Simulation summary

compound & system & method & remark & shift of the electron barrier (positive if the effective work function rises) [eV] \\
\hline
Si on Hf's site in a stack of monoclinic HfO2(010) between TiN(001) electrodes with 3.7 more O per nm² & 3.6 Å from the electrode's outer plane at interface 1, in the monoclinic HfO2, at a site bonded to 6 O, 9.4×10¹³ per cm² & HSE06 hybrid DFT & one site in one model; includes a wider rearrangement of the stack; only its sign was checked against measurements & -0.08 \\
Si on Mo's site in a stack of amorphous Al2O3 between Mo(110) electrodes with 6.2 more O per nm² & in the electrode's outer plane at interface 1, at a site bonded to 6 Mo + 3 O, 8.9×10¹³ per cm² & HSE06 hybrid DFT & one site in one model; only its sign was checked against measurements & 0.23 \\
F substituting for O in amorphous Al2O3 sandwiched between Pt(111) electrodes & interface 1, 2.5 Å from the electrode's outermost plane, site bonded to 2 Al and 1 Pt, 9.9×10¹³ /cm² & r2SCAN meta-GGA & one site in one model; only its sign was checked against measurements & -0.15 \\
H in place of O in a stack of (001) monoclinic HfO2 between (001) Ti3AlC electrodes & interface 1, 1.6 Å from the electrode's outermost plane, site bonded to 2 Hf and 1 Ti, 7.5×10¹³ /cm² & r2SCAN meta-GGA & one site in one model; only its sign was checked against measurements & 0.12 \\
an O vacancy in a stack of amorphous HfO2 between Pt(111) electrodes & 2.1 Å from the electrode's outer plane at interface 1, at a site bonded to 2 Hf + 1 Pt, 9.9×10¹³ per cm² & r2SCAN meta-GGA & one site in one model; includes a wider rearrangement of the stack; only its sign was checked against measurements & -0.28 \\
N on O's site in a stack of amorphous HfO2 between TaN(001) electrodes & 2.1 Å from the electrode's outer plane at interface 1, at a site bonded to 3 Hf + 1 Ta, 8.0×10¹³ per cm² & LAK & one site in one model; only its sign was checked against measurements & 0.13 \\
O on N's site in a stack of amorphous HfO2 and amorphous SiO2 between TiN(001) electrodes with 1.7 more O per nm² & 4.2 Å inside the electrode from interface 1 (with the amorphous HfO2), at a site bonded to 6 Ti, 8.6×10¹³ per cm² & DFT (PBEsol) & one site in one model; only its sign was checked against measurements & 0.00 \\
O_i in an W(110)/a-Al2O3/W(110) stack & d = 2.2 Å from the electrode's outermost plane, interface 1, 8.8×10¹³ cm^-2 & r2SCAN meta-GGA & one site in one model; another form of the defect shifts it differently; includes a wider rearrangement of the stack; only its sign was checked against measurements & 0.45 \\
interstitial F in a stack of amorphous SiO2 between Ru(0001) electrodes with 1.1 more O per nm² & 1.7 Å from the electrode's outer plane at interface 1, 10.5×10¹³ per cm² & HSE06 hybrid DFT & one site in one model; run without spin; only its sign was checked against measurements & 0.14 \\
N substituting for O in amorphous ZrO2 sandwiched between Pt(111) electrodes & interface 1, 1.0 Å from the electrode's outermost plane, site bonded to 1 Pt and 3 Zr, 9.9×10¹³ /cm² & LAK & one site in one model; the defect moves or rebonds away from this site; includes a wider rearrangement of the stack; another form of the defect shifts it differently; run without spin; only its sign was checked against measurements & -0.13 \\
O_i in an Ru(0001)/a-Al2O3/Ru(0001) stack & d = 1.4 Å from the electrode's outermost plane, interface 1, 10.5×10¹³ cm^-2 & DFT (PBEsol) & one site in one model; includes a wider rearrangement of the stack; only its sign was checked against measurements & -0.18 \\
interstitial O atom in a stack of orthorhombic Hf0.5Zr0.5O2 sandwiched between W(001) electrodes & in the electrode, 2.9 Å from interface 1, 7.5×10¹³ cm⁻² & r2SCAN meta-GGA & one site in one model; the oxide holds a little charge at the Fermi level; only its sign was checked against measurements & -0.01 \\